| Crystal | Symmetry | Method | Remark | Result |
|---|---|---|---|---|
| Mg4 S3 Te1 | Cm | TASK | doubtful | hole effective mass m_h* harmonically averaged over directions 0.673 m0 |
| Al2 Li1 Pd1 | Fm-3m | rSCAN | - | E_f -0.66 eV/atom |